formula; system; functional; remark; mean length of the bonds involved in the stretch [Å]; Cartesian interatomic force constant along the bond [eV/Å²]
α-cristobalite SiO2(101) surface with 4.9 single silanol groups per nm²; "band of the O-H stretch of OH bonded to Hf (the higher in wavenumber of 2 such; one mode per cell) at the reacting site after the step O-HfCl2(OH)* + H2O → O-HfCl(OH)2* + HCl (earlier: HfCl4 binds at O-H and loses Cl as HCl, then H2O replaces the grafted group's Cl with OH, releasing HCl), 1.6 nm² cell"; r2SCAN+rVV10; the product may have lower forms; 0.953; 53.6